monoclinic CaLaCuTe₃ (space group No. 11), (010) slab, 4.3 Å thin film by HSE06 -> CBM depth below vacuum 3.1 eV
4H-zinc(II) sulfide, substitutional Ti impurity at the Zn site (site 2 of 2), 1 in every 16 substituted by HSE06 -> calculated largest eigenvalue gap in the neighborhood of the Fermi level 1.639 eV, calculated gap between the highest occupied and lowest unoccupied levels 1.466 eV, net spin magnetization integrated over the cell 2 μ_B, largest single-site spin moment (m_max) 1.574 μ_B [experiment: undoped ZnS (4H, P63mc): band gap = 3.85 eV]
Ti3VC2N2 (space group Cm), (010) surface, 5.9 Å film by HSE06 (remark: doubtful: it includes the strain energy of another functional's geometry) -> specific surface energy 3.2 J m⁻²
Rh5Ni4 (space group I4/mmm), (001) surface, 3.6 Å film by HSE06 -> spin polarization around the Fermi energy 3.15 %, largest single-site spin moment (m_max) 1.383 μ_B